DFT results

compound; space group; case; functional; result
RuPtAl2; P4/mmm; -; DFT-r2SCAN; "electronic density of states near the Fermi level (within about 0.2 eV) 0.151 states/eV per atom; average v_F 8.459 10⁵ m/s; direction-averaged ω_p 4.955 eV; Drude ħω_p (ab-plane component) 4.823 eV; Drude ħω_p (c-axis component) 5.207 eV; directionally averaged resistivity–mean free path product 20.31 10⁻¹⁶ Ω m²"
intermetallic Ti₃Ga; #59; -; DFT-PBEsol; electronic density of states near the Fermi level (within about 0.2 eV) 0.902 states/eV per atom
KO₈ (potassium oxide); #107; -; HISS; electronic density of states near the Fermi level (within about 0.2 eV) 0.378 states/eV per atom
La₃As₂Sb; #164; -; PBEsol+SOC; electronic density of states near the Fermi level (within about 0.2 eV) 0.151 states/eV per atom
HfAgIn; P63/mmc; -; DFT-HSE06; electronic density of states near the Fermi level (within about 0.2 eV) 0.525 states/eV per atom
intermetallic Sc₃Ru₂Ir; #123; lattice parameters set to Sc₃Ru₂Ni values; DFT-PBEsol; "electronic density of states near the Fermi level (within about 0.2 eV) 0.574 states/eV per atom; Drude ħω_p (c-axis component) 6.576 eV; directionally averaged resistivity–mean free path product 8.542 10⁻¹⁶ Ω m²; resistivity–mean free path product in the basal plane 8.503 10⁻¹⁶ Ω m²; c-axis resistivity–mean free path product 8.621 10⁻¹⁶ Ω m²"
Y₂RhSi₂ (yttrium rhodium silicide); #127; -; r2SCAN+rVV10; electronic density of states near the Fermi level (within about 0.2 eV) 0.472 states/eV per atom
ordered Sn₁.₅Si₁.₅Pb; #38; at p = 3 GPa; DFT (LDA); electronic density of states near the Fermi level (within about 0.2 eV) 0.126 states/eV per atom